DFT results

With r²SCAN ΔSCF, we obtain for Hf on Al's site in alpha-Al2O3 (space group R-3c) (charge -1, atom: O with 3 Al at 1.85 to 1.99 Å and 1 Hf at 2.22 Å, 2.2 Å from the defect) (remark: such values missed their lab check) a ΔEB(O 1s) relative to the perfect crystal of -0.52 eV, an initial-state contribution to the O 1s core-level shift relative to the perfect crystal of -0.30 eV and a ΔEB(O 1s) due to final-state effects (vs. the pristine host) of -0.22 eV.
With PBEsol ΔSCF on r²SCAN+rVV10 geometries, we obtain for an O atom (in H3O3Si; bonded to H and O; accepting an H bond from O, donating an H bond to O) of the adsorbed product of the step O-SiH3* + O3 → O-SiH2(OOOH)* (earlier: SiH3(NiPr2) binds at O-H and loses NiPr2 as HNiPr2) on α-cristobalite SiO₂(101) with 4.9 Q³ silanols/nm² (coverage 0.61 per nm²) (remark: not checked against measurements; the product may have lower forms; less sure, as electrons probably drifted into a level that the hole pulls down) a ΔEB(O 1s) relative to O-bound O in O₃ gas of -2.15 eV.
Calculations on an O atom (neighbours Ga at 1.84 Å (which has 4 O), Zn at 1.90 Å (3 O), Zn at 1.93 Å (4 O); 2.49 Å from the defect) at an O vacancy holding one H (charge +1; as H on metal; the missing O was bonded to 1 Ga and 3 Zn; nearest metals Zn at 1.5 Å, Zn at 2.1 Å, Zn at 2.1 Å, Ga at 2.4 Å and Zn at 3.4 Å) in amorphous gallium zinc oxide with an atomic Ga:Zn ratio of 1:5 with LAK ΔSCF on r²SCAN geometries (remark: not checked against measurements; a learned potential made the glass; without the cell's charged background, about 0.2 eV higher per unit of positive charge) yield an O 1s BE shift vs. mean O BE of the defect-free film of 0.13 eV.
Calculations on an O atom (neighbours Ga at 1.83 Å (which has 4 O), In at 2.07 Å (5 O), In at 2.19 Å (6 O)) in a-In–Ga–Zn–O with cation ratio In:Ga:Zn = 5:1:6 (defect-free, quenched sample 2) with LAK ΔSCF on r²SCAN geometries (remark: not checked against measurements; a learned potential made the glass) yield an O 1s BE shift vs. mean O BE of the defect-free film of -0.04 eV.
Calculations on an O atom (bonded to 2 Si at 1.60 to 1.63 Å with an angle of 138°; 2.0 Å into the amorphous SiO2 from the interface) in a stack of HfO₂ (orthorhombic, (100) orientation) on SiO₂ (amorphous) with PBEsol ΔSCF on HSE06 geometries (remark: atoms' shifts narrowly missed their lab check; one small model of the interface; includes this model's interface dipole) yield a ΔBE(O 1s) vs. the o-HfO₂ interior mean of 1.02 eV, an initial-state part of the O 1s shift (relative to the mean line inside the orthorhombic HfO2) of -0.37 eV and a final-state (screening) part of the O 1s shift (relative to the mean line inside the orthorhombic HfO2) of 1.39 eV.
Calculations on an O atom (bonded to C, and to 2 Mo of the surface) of intact adsorbed tBuCOOH on Mo(110) surface with a 1/2 ML (2×1) oxygen overlayer in threefold sites (coverage 0.89 per nm²) with r²SCAN ΔSCF on r²SCAN+rVV10 geometries (remark: not checked against measurements) yield a core-level O 1s binding-energy shift (relative to O bonded to C in gaseous tBuCOOH, after adding the adsorbate-free surface's work function) of -0.06 eV, an initial-state part of the O 1s shift (relative to O bonded to C in gaseous tBuCOOH, after adding the adsorbate-free surface's work function) of 2.81 eV and a final-state (screening) part of the O 1s shift (relative to O bonded to C in gaseous tBuCOOH, after adding the adsorbate-free surface's work function) of -2.87 eV.
Calculations on an O atom (neighbours Zn at 1.85 Å (which has 3 O), In at 2.09 Å (5 O), Zn at 2.10 Å (4 O), Zn at 2.22 Å (4 O); 2.76 Å from the defect) at an O vacancy (charge 0; the missing O was bonded to 2 In and 3 Zn; nearest metals Zn at 1.7 Å, In at 2.0 Å, Zn at 2.2 Å, Zn at 2.6 Å and In at 2.6 Å) in amorphous indium zinc oxide with an atomic In:Zn ratio of 1:1 with HSE06 ΔSCF on r²SCAN geometries (remark: not checked against measurements; a learned potential made the glass) yield an O 1s BE shift vs. mean O BE of the defect-free film of 0.70 eV.
Calculations on an O atom (neighbours Ga at 1.88 Å (which has 4 O), In at 2.19 Å (6 O), In at 2.21 Å (5 O), In at 2.43 Å (5 O); 3.59 Å from the defect) at interstitial H (charge -1; as H on metal; nearest metals In at 1.9 Å, In at 2.2 Å, In at 2.5 Å, In at 3.4 Å and In at 3.6 Å) in a-In–Ga–Zn–O with cation ratio In:Ga:Zn = 10:1:1 with HSE06 ΔSCF on r²SCAN geometries (remark: not checked against measurements; a learned potential made the glass; usually not the lowest form at this charge; includes a lasting rearrangement of the glass; without the cell's charged background, about 0.2 eV higher per unit of positive charge) yield an O 1s BE shift vs. mean O BE of the defect-free film of 0.02 eV.
Calculations on an O atom (neighbours Ga at 1.85 Å (which has 4 O), Ga at 1.92 Å (5 O), Ga at 1.98 Å (5 O)) in amorphous indium gallium oxide with an atomic In:Ga ratio of 1:5 (defect-free, quenched sample 1) with HSE06 ΔSCF on r²SCAN geometries (remark: not checked against measurements; a learned potential made the glass) yield an O 1s BE shift vs. mean O BE of the defect-free film of -0.25 eV.
With r²SCAN ΔSCF on HSE06 geometries, we obtain for an O atom (bonded to 2 Si at 1.62 to 1.64 Å with an angle of 148°; 4.3 Å from the defect's centre; 1.0 Å into the amorphous SiO2 from the interface) at interstitial H (charge +1; 2.6 Å into the Si from the interface) in a stack of (111)Si/SiO₂ structure (remark: atoms' shifts narrowly missed their lab check; one small model of the interface) an O 1s core-electron binding energy shift (ΔCEBE), zeroed at the interior average of the amorphous SiO₂ film without the defect of -0.66 eV.
With r²SCAN ΔSCF on HSE06 geometries, we obtain for an O atom (bonded to 2 Ga at 1.82 to 1.92 Å and 1 In at 2.18 Å; 5.1 Å into the amorphous InGaZnO4 from the interface) in a stack of amorphous SiO2 on amorphous InGaZnO4 (remark: atoms' shifts narrowly missed their lab check; one small model of the interface) a ΔEB(O 1s) referenced to the average line position inside the a-InGaZnO₄ layer of -0.15 eV.
Calculations on an O atom (neighbours Zn at 1.95 Å (which has 4 O), Zn at 1.96 Å (3 O), Zn at 2.05 Å (3 O), In at 2.13 Å (5 O); 3.35 Å from the defect) at an O vacancy (charge 0; the missing O was bonded to 1 In and 2 Zn; nearest metals Zn at 1.6 Å, In at 1.8 Å, Zn at 2.1 Å, Zn at 3.8 Å and In at 4.0 Å) in low-density amorphous InGaZnO₄ (5.24 g/cm³) with LAK ΔSCF on r²SCAN geometries (remark: not checked against measurements; a learned potential made the glass) yield an O 1s BE shift vs. mean O BE of the defect-free film of 0.09 eV.